{"compound": "K2Cd(CN)4", "space_group": "Fd-3m", "method": "HSE06+D3", "G_iso [GPa]": 2.64, "polycrystalline elastic modulus E [GPa]": 7.54, "Poisson's ratio of a randomly oriented polycrystal": 0.427, "c11 [GPa]": 22.2, "c12 [GPa]": 14.6, "c13 [GPa]": 14.6}
{"compound": "CdCsGdSe3", "space_group": "Cmcm", "system": "r2SCAN+rVV10 optimized structure", "method": "LC-ωPBE", "calculated smallest direct band-gap energy Eg,dir [eV]": 7.75, "measured": "band gap 2.6 eV (single crystal, (010) face)"}
{"compound": "A15 Mo3Si", "space_group": "Pm-3n", "method": "r²SCAN+D4", "G_iso [GPa]": 143, "polycrystalline elastic modulus E [GPa]": 365, "Poisson's ratio of a randomly oriented polycrystal": 0.275, "c11 [GPa]": 509, "c12 [GPa]": 151, "c13 [GPa]": 151, "measured": "Young's modulus 294.2 GPa (293 K), C11 505 GPa (single crystal, nanoindentation)"}
{"compound": "siderite (CFeO3)", "method": "HSEsol", "static dielectric constant ε0": 7.6, "measured": "static permittivity 6.78 (siderite, natural mineral)"}